Simulation summary

Task: estimate the rev-vdW-DF2 on r2SCAN+rVV10 geometries result for the reaction Si-H + H2S → Si-SH + H2 of one molecule with one Si-H bond in hydrogenated amorphous SiCN with 39 atomic percent hydrogen (simulated as Si36N22C28H54) (at one 1.49 Å bond picked as typical, with the attacked Si bonded to H at 1.49, N at 1.74, N at 1.75 and C at 1.88 Å, and the leaving H to 1 Si) (remark: not checked against measurements; the glass is a bond-switching model).
Answer: reactant complex energy with respect to the isolated molecule and the empty glass -0.20 eV

Task: estimate the PBE0-D3(BJ) on r2SCAN+rVV10 geometries result for the reaction Si-N + H2O → Si-OH + H-N of one molecule with one Si-N bond in amorphous SiOCN containing 11 atomic percent hydrogen (modeled as Si40O40N18C10H14) (one representative bond, r = 1.73 Å, attacked atom Si (neighbors O ×2, N ×1, C ×1), leaving atom N (neighbors Si ×3, angles to the bond 116°/118°)) (remark: not checked against measurements; the glass is a bond-switching model).
Answer: reactant complex energy with respect to the isolated molecule and the empty glass -0.58 eV

Task: estimate the r2SCAN on r2SCAN+rVV10 geometries result for the reaction Si-O + H2O → Si-OH + H-O of one molecule with one Si-O bond in ZrSiO4 in non-crystalline form (one site chosen for a low-lying TS, bond length 1.67 Å, attacked Si neighbors: 4 O, leaving O neighbors: 1 Si + 2 Zr, angles to the bond: 98°, 105°) (remark: not checked against measurements; a learned potential made the glass; other bonds change too; the search is unsure in glasses with a metal).
Answer: reactant complex energy with respect to the isolated molecule and the empty glass -0.53 eV

Task: estimate the r2SCAN on r2SCAN+rVV10 geometries result for the reaction Si-N + H2 → Si-H + H-N of one molecule with one Si-N bond in amorphous Si2N2O (at one 1.73 Å bond picked as typical, with the attacked Si bonded to 1 O and 3 N, and the leaving N to 3 Si at angles of 86° and 119° to the bond) (remark: not checked against measurements; a learned potential made the glass).
Answer: reactant complex energy with respect to the isolated molecule and the empty glass 1.02 eV

Task: estimate the r2SCAN+rVV10 result for the reaction Hf-O + H2 → Hf-H + H-O of one molecule with one Hf-O bond in HfO2 in non-crystalline form (at one Hf–O–Hf linkage of 140°, 1.91 Å breaking bond selected for a low-energy final state, target Hf bonded to 6 O, leaving O to 2 Hf) (remark: not checked against measurements; a learned potential made the glass; other bonds change too; the search is unsure in glasses with a metal).
Answer: reactant complex energy with respect to the isolated molecule and the empty glass 0.83 eV

Task: estimate the r2SCAN on r2SCAN+rVV10 geometries result for the reaction Si-O + H2O → Si-OH + H-O of one molecule with one Si-O bond in Si4O5N2 in non-crystalline form (r(Si–O) = 1.67 Å, θ(Si–O–Si) = 91°, one bond selected for low E_product, attacked Si CN = 3 (O) + 1 (N), leaving O CN = 2 (Si)) (remark: not checked against measurements; a learned potential made the glass).
Answer: reactant complex energy with respect to the isolated molecule and the empty glass -0.48 eV

Task: estimate the PBE0-D3(BJ) on r2SCAN+rVV10 geometries result for the reaction Si-O + HF → Si-F + H-O of one molecule with one Si-O bond in P-doped silica glass (PSG, atomic P/Si = 1/8, Si32P4O74 supercell) (one bond chosen as representative, 1.62 Å long, coordination 4 O at the attacked Si and 2 Si at the leaving O, angle at that O 148°) (remark: not checked against measurements; the glass is a bond-switching model).
Answer: reactant complex energy with respect to the isolated molecule and the empty glass -0.18 eV

Q: What does rev-vdW-DF2 on r2SCAN+rVV10 geometries give for the reaction Si-O + H2O → Si-OH + H-O of one molecule with one Si-O bond in Na2Si2O5 in non-crystalline form (at a single typical bond 1.58 Å long, where the attacked silicon has 4 Si–O bonds and the leaving oxygen has 1 O–Si and 3 O–Na bonds, the reacting one at 92°, 108° and 132° to the others) (remark: not checked against measurements; a learned potential made the glass; other bonds change too; the search is unsure in glasses with a metal)?
A: The reactant complex energy with respect to the isolated molecule and the empty glass is 0.36 eV.

Task: estimate the r2SCAN on r2SCAN+rVV10 geometries result for the reaction As-Se + H2O → As-OH + H-Se of one molecule with one As-Se bond in As2Se3 in non-crystalline form (one bond chosen as representative, 2.43 Å long, coordination 3 Se at the attacked As and 2 As at the leaving Se, angle at that Se 98°) (remark: not checked against measurements; a learned potential made the glass).
Answer: reactant complex energy with respect to the isolated molecule and the empty glass -0.10 eV

Task: estimate the r2SCAN+rVV10 result for the reaction Si-N + HF → Si-F + H-N of one molecule with one Si-N bond in Si3N4 in non-crystalline form (one bond selected for low E_TS, r = 1.78 Å, CN(attacked Si) = 4 N, CN(leaving N) = 3 Si, θ(Si–N–Si) = 116° and 125° relative to the bond) (remark: not checked against measurements; a learned potential made the glass).
Answer: reactant complex energy with respect to the isolated molecule and the empty glass 0.09 eV

Task: estimate the r2SCAN on r2SCAN+rVV10 geometries result for the reaction Si-CH3 + H2 → Si-H + CH4 of one molecule with one Si-CH3 bond in OSG network (SiCOH) of composition Si22C22O33H66 with as many CH3 groups as silicon atoms (one representative site, d(Si–C) = 1.84 Å, attacked Si bound to 3 O + 1 C, leaving C to 3 H + 1 Si, ∠Si–C–X = 111°, 111°, 111°) (remark: not checked against measurements; the glass is a bond-switching model).
Answer: reactant complex energy with respect to the isolated molecule and the empty glass -0.03 eV

Q: What does r2SCAN on r2SCAN+rVV10 geometries give for the reaction Si-C + NH3 → Si-NH2 + H-C of one molecule with one Si-C bond in OSG network (SiCOH) of composition Si32C16O48H32 whose bridging units are 25% CH2 (at one 1.84 Å Si–C linkage selected for a low-energy final state, target Si bonded to 3 O and 1 C, leaving C to 2 H and 2 Si, with Si–C–X angles of 106°, 111° and 117°) (remark: not checked against measurements; the glass is a bond-switching model)?
A: The reactant complex energy with respect to the isolated molecule and the empty glass is -0.26 eV.

Q: What does PBE0-D3(BJ) on r2SCAN+rVV10 geometries give for the reaction Si-H + H2O → Si-OH + H2 of one molecule with one Si-H bond in hydrogenated a-Si containing 10 atomic percent hydrogen (represented by H12Si108) (at one 1.49 Å bond picked as typical, with the attacked Si bonded to H at 1.49, H at 1.49, Si at 2.34 and Si at 2.36 Å, and the leaving H to 1 Si) (remark: not checked against measurements; a learned potential made the glass; some cells of the glass have a lower form)?
A: The reactant complex energy with respect to the isolated molecule and the empty glass is 0.47 eV.

Q: What does r2SCAN+rVV10 give for the reaction Si-N + NH3 → Si-NH2 + H-N of one molecule with one Si-N bond in hydrogenated amorphous silicon nitride (SiN:H) with 20% H (modelled as Si44N62H26) (at one 1.75 Å bond picked as typical, with the attacked Si bonded to 4 N, and the leaving N to 3 Si at angles of 116° and 125° to the bond) (remark: not checked against measurements; the glass is a bond-switching model)?
A: The reactant complex energy with respect to the isolated molecule and the empty glass is -0.25 eV.

Task: estimate the PBE0-D3(BJ) on r2SCAN+rVV10 geometries result for the reaction Ti-O + H2O → Ti-OH + H-O of one molecule with one Ti-O bond in TiSi2O6 in non-crystalline form (scission of one typical 1.79 Å bond, first shell of attacked Ti: 4 O, of departing O: 1 Si + 1 Ti, O-centered angle involving this bond 165°) (remark: not checked against measurements; a learned potential made the glass; other bonds change too; the search is unsure in glasses with a metal; counted from a lower form of the glass).
Answer: reactant complex energy with respect to the isolated molecule and the empty glass -0.78 eV

Task: estimate the PBE0-D3(BJ) on r2SCAN+rVV10 geometries result for the reaction Si-O + H2 → Si-H + H-O of one molecule with one Si-O bond in organosilicate glass (SiCOH) with one methyl group to three Si (modelled as Si30C10O55H30) (at one 1.61 Å bond picked as typical, with the attacked Si bonded to 4 O, and the leaving O to 2 Si at an angle of 142° to the bond) (remark: not checked against measurements; the glass is a bond-switching model).
Answer: reactant complex energy with respect to the isolated molecule and the empty glass -0.12 eV